When Cl at a substitutional site in cubic diamond (C) (charge 0, spin 3/2, about C2v symmetry, nucleus: C with 4 C at 1.54 to 1.56 Å, 2.55 Å from the atom with the most spin, mean of 4 alike) is calculated with r2SCAN on HSE06 geometries (remark: the ground state is unsure), the Voronoi spin population of the atom is 0.017 electrons.
We ran r2SCAN on r2SCAN+rVV10 geometries on the reaction P-O + H2O → P-OH + H-O of one molecule with one P-O bond in B/P co-doped amorphous silica (3 B and 2 P per 14 Si, Si28B6P4O75 supercell) (at a single typical bond 1.57 Å long, where the attacked phosphorus has 4 P–O bonds and the leaving oxygen has 1 O–P and 1 O–Si bonds 127° apart) (remark: not checked against measurements; the glass is a bond-switching model; other bonds change too) and found that its pre-reactive complex energy relative to the separated reactants (free molecule and empty glass) is -0.22 eV.
When the dissociation of SiCl2I2* into SiClI2* and Cl* on Si-terminated hexagonal MoSi2(10-11) is calculated with harmonic transition-state theory on rev-vdW-DF2 (remark: this method missed its lab check on barriers; the surface itself rearranges; an earlier saddle may be higher), the log10 of the reverse rate constant in s⁻¹ at 300 °C, per site at unit coverages is 0.2.
When the recoil ejection of F from the surface of Cl/Si(100)-(2×1) (1 Cl per dimer atom, then Cl → F at 3.4 nm⁻²) (T = 0 K, cell area A = 1.18 nm², E_recoil = 6.889 eV, outward and ⊥ surface, F bound to 1 surface Si, height −0.42 Å relative to the topmost atom, single trajectory) is calculated with r2SCAN molecular dynamics, the restoring force on F at 6.74 fs is 4.06 eV/Å, the restoring force on F at 14.9 fs is 3.15 eV/Å, the restoring force on F at 25.32 fs is 1.98 eV/Å, the restoring force on F at 36.3 fs is 1.18 eV/Å, the restoring force on F at 52.45 fs is 0.43 eV/Å and the restoring force on F at 71.13 fs is 0.12 eV/Å.
We ran optB88-vdW//r2SCAN+rVV10 on bis(cyclopentadienyl)ruthenium adsorbed on a full inhibitor layer of acetic acid (bound by AcOH + NH2* → C2H3O2* + NH3; 4.3 per nm²) on amorphous Si3N4 with 4.3 NH2 and 4.3 NH per 100 Å² of surface (cell footprint 1.16 nm²) (remark: not checked against measurements; one patch of a glass that a learned potential made; the slab has a lower form) and found that its E_ads of the molecule (negative = bound) is -0.94 eV.
We ran rev-vdW-DF2 on the reaction Ru(C2H5)Cp(CO)2(g) + 2 CH3CH(CH3)OH(g) → Ru(s) + 2 CH3C(CH2)OH(g) + 7/2 C2H4(g) + 2 CO(g) (remark: this method missed its lab check, putting depositions too far uphill) and found that its reaction energy (electronic) is 4.97 eV, its reaction Gibbs energy at 200 °C with all gaseous species at partial pressures of 1 bar is 1.17 eV, its reaction Gibbs energy at 300 °C with all gaseous species at partial pressures of 1 bar is 0.46 eV and its reaction Gibbs energy at 400 °C with all gaseous species at partial pressures of 1 bar is -0.24 eV.
We ran DD-PBE0 on interstitial O in non-crystalline Ga2O3 (at a site where it relaxes in charge state 0 to a peroxide ion, with O–Ga bonds of 1.92 and 2.08 Å on one O and 1.89 and 2.10 Å on the other) (remark: a learned potential made the glass; not checked against measurements, and a related check on crystals missed; a single hole may be bound too weakly; one site in one model; includes a lasting rearrangement of the glass) and found that its double acceptor level (2−/−) below E_c is 2.47 eV and its double acceptor level (2−/−) above E_v is 2.51 eV.
When gaseous MoO2Cl(OtBu)⁺ (doublet, cation of: (tert-butoxo)chlorodioxomolybdenum) is calculated with ωB97X-D3(BJ), the widest O–Mo–O angle is 108 °.
When an O atom (bonded to 2 In and 2 Zn at 1.97 to 2.41 Å) in a-In–Ga–Zn–O with cation ratio In:Ga:Zn = 5:1:6 (sample 4, generated by quenching, no defect introduced) is calculated with HSE06 on r2SCAN geometries (remark: such values missed their lab check; a learned potential made the glass), the ¹⁷O quadrupolar coupling constant C_Q is 3.51 MHz.
We ran HSE06 on r2SCAN geometries on a Zn atom (bonded to 5 O; 3.92 Å from the defect) at an O vacancy (charge 0; the missing O was bonded to 1 In, 2 Ga and 1 Zn; nearest metals Zn at 1.5 Å, Ga at 1.7 Å, Ga at 2.3 Å, In at 2.4 Å and Ga at 3.7 Å) in amorphous InGaZnO4 of low density (5.53 g/cm³) (remark: such values missed their lab check; a learned potential made the glass) and found that its C_Q (e²qQ/h) of ⁶⁷Zn is 31.2 MHz.
When intralayer interstitial Sn in free-standing monolayer SnSe2 (1T phase) is calculated with dielectric-dependent range-separated hybrid r2SCAN (remark: a shallow level, mostly set by the cell's size; depends on the cell's size; the same atoms are lower as another defect; such values missed their lab check), the double donor level (+/2+) above E_v is 1.04 eV, the double donor level (+/2+) below E_c is 1.32 eV and the (+2/+1) transition level referenced to vacuum is -6.00 eV.
We ran ωB97M-V//PBE0-D3(BJ) on the gas-phase reaction Hdmpd → CH3C(CH3)CHCCH2 + CH3 (Hdmpd: 2,4-dimethyl-1,3-pentadiene, dmpd: 2,4-dimethylpentadienyl) and found that its 298 K enthalpy of reaction is 362.6 kJ/mol.
We ran HSE06 on Mg-doped wurtzite ZnO with Mg on 4.17% of cation sites (no applied stress, one SQS realization with cell contents Zn46Mg2O48, uniformly poled (one domain)) (remark: not checked against measurements) and found that its C11 is 212 GPa, its C12 is 120 GPa, its C13 is 104 GPa, its C33 is 217 GPa and its C44 is 43 GPa.
We ran LAK ΔSCF on r2SCAN geometries on an O atom (of a hydroxyl; neighbours Zn at 2.08 Å (which has 5 O), Zn at 2.15 Å (5 O), In at 2.32 Å (6 O); H at 0.966 Å; 0.97 Å from the defect) at interstitial H (charge +1; as a hydroxyl; nearest metals Zn at 2.5 Å, Zn at 2.5 Å, Zn at 2.5 Å, In at 2.6 Å and Zn at 3.1 Å) in a-In–Ga–Zn–O with cation ratio In:Ga:Zn = 1:3:6 (remark: a learned potential made the glass; without the cell's charged background, about 0.2 eV higher per unit of positive charge) and found that its O 1s binding energy relative to the average for oxygen in the defect-free film is 1.36 eV.
We ran rev-vdW-DF2 on solid Ti(C15H27NSi)(C4H6) (C15H27NSi has SMILES Cc1c(C)c(C)[c-]([Si](C)(C)[N-]C(C)(C)C)c1C, C4H6 has SMILES C=CC=C) (molecular crystal, space group P212121, 4 formula units per primitive cell, an ordered model of a disordered crystal) and found that its mean Ti-N bond length is 1.998 Å, its mean Ti-C bond length is 2.314 Å, its shortest intermolecular C···H distance is 2.58 Å, its shortest intermolecular H···H distance is 2.20 Å and its shortest intermolecular C···C distance is 3.42 Å.
When H2O(a) → OH(a) + H(a) on the Mo(110) surface with a preadsorbed oxygen density of 10.7 atoms/nm² (1.12 nm² of surface per periodic cell) is calculated with rev-vdW-DF2 (remark: the layer has a lower arrangement that the search missed; counts from the reactant's rearranged layer), the stretched O-H bond length in the TS geometry (bond breaking) is 1.27 Å, the absolute value of the transition-state imaginary frequency, frozen slab is 1380 cm⁻¹, the net QTAIM charge on the adsorbate in the transition state is -0.28 e and the ZPE correction to E_a,fwd is -0.16 eV.
When magnesium substituting for indium together with added hydrogen near the amorphous Al2O3/amorphous In3GaZn2O8 interface (a-In3GaZn2O8 side of interface 1, d = 2.4 Å) is calculated with TASK (remark: one site in one model; one charge is only metastable; the same calculation in HSE06 missed its lab check), the (0/-2) charge transition level above the VBM of amorphous In3GaZn2O8 is 3.09 eV.
We ran PBEsol on H at the coincidence interface of Rh(111) with N-terminated WC-type TaN(0001) (one solute atom per 1.00 nm², matched at 16:13 surface cells, rotated by 13.9°, TaN strained by 1.5% and 1.5%) (remark: not checked against measurements; an idealized interface, with no sites tried inside the TaN) and found that its min E_seg vs. interstitial solute in bulk Rh (E_seg < 0: segregation favored) is 0.01 eV.
When beta-PdZn [P4/mmm, No. 123] is calculated with PBEsol (remark: not checked against measurements), the areal ballistic conductance for transport normal to the (001) plane is 0.938 ×10¹⁵ S/m², the areal ballistic conductance for transport normal to the (100) plane is 0.630 ×10¹⁵ S/m², the areal ballistic conductance for transport normal to the (110) plane is 0.539 ×10¹⁵ S/m², the areal ballistic conductance for transport normal to the (101) plane is 0.705 ×10¹⁵ S/m², the areal ballistic conductance for transport normal to the (111) plane is 0.665 ×10¹⁵ S/m² and the mean ballistic G/A, averaged over all planes is 0.692 ×10¹⁵ S/m².
When the gas-phase dissociation AgCl(PH3) → AgCl + PH3 is calculated with PBE0-D3(BJ)//ωB97X-D3(BJ) (remark: not checked against measurements), the bond dissociation energy at 0 K is 1.37 eV.
When the cleavage of the Si–Ge bond by HF in water for the SiH2(GeH3)-GeH3 cluster model of SiGe (plus 3 explicit H2O, etchant conc. 1 M, proceeding associatively) is calculated with DLPNO-CCSD(T)/CBS//B3LYP-D4 plus ωB97M-V/SMD solvation (remark: this method missed its lab check; ωB97M-V's barriers for Ge and SiGe are far above those from measured etch rates), the ΔG‡(25 °C, largest rise from reactants or any earlier minimum) is 104.1 kJ/mol and the log10 of the Eyring rate constant per bond (s⁻¹) at 25 °C and 1 M etchant is -5.4.
We ran HSE06 on a Si atom (bonded to 2 O at 1.63 to 1.66 Å and 2 Ge at 2.33 to 2.42 Å; 0.5 Å into the Si0.75Ge0.25 from the Si0.75Ge0.25/SiO2 interface at the channel's lower face) in a stack of HfO2/SiO2 on Si0.75Ge0.25(001) strained to Si (remark: one small model of the interface; the alloy is an ordered stand-in) and found that its ground-state IAO charge of Si is 1.09 e.
When the bound S–vacancy pair, with the vacancy on the Ru site, in RuAl [Pm-3m, No. 221] (7 Ru and 4 Al around S, one Al hop giving V_Al + Al_Ru, vacancy E_f included, relative to S in S2(g) and removed Ru in its elemental phase) is calculated with RPBE on rescaled r2SCAN geometries (remark: not checked against measurements), the heat of solution without zero-point correction is 1.08 eV and the E_sol incl. r2SCAN ZPE is 1.11 eV.
We ran PBEsol on r2SCAN geometries on one Mo interstitial in hydrogenated amorphous silicon carbide, a-SiC:H, at 42% H (charge state q = +2, electron chemical potential at midgap, average over the cells' most stable sites) (remark: not checked against measurements; the glass is a bond-switching model; this method may prefer other sites) and found that its solution energy relative to bulk Mo is 4.61 eV and its solution energy relative to an isolated Mo atom is -2.51 eV.